At the HISS level, an O vacancy with added NH near the interface of amorphous HfO2 on amorphous InGaZn4O7 (0.6 Å into the amorphous InGaZn4O7 from interface 1) (remark: one site in one model; a metastable level in HSE06; the passivant doesn't stay bonded at the defect; the same calculation in HSE06 missed its lab check) shows a Fermi level above the amorphous InGaZn4O7 VBM at which charge states +2 and +1 have equal formation energy of 1.60 eV.
At the HISS level, O vacancy with added S near the amorphous Al2O3/amorphous InGaZn4O7 interface (0.1 Å into the amorphous Al2O3 from interface 1) (remark: one site in one model; a metastable level in HSE06; the glass itself may hold the carrier; the defect moves or rebonds away from this site; its depth differs with its charge; the same calculation in HSE06 missed its lab check) shows a Fermi level above the amorphous InGaZn4O7 VBM at which charge states +3 and +2 have equal formation energy of 0.57 eV and a Fermi level above the amorphous InGaZn4O7 VBM at which charge states +2 and +1 have equal formation energy of 2.73 eV.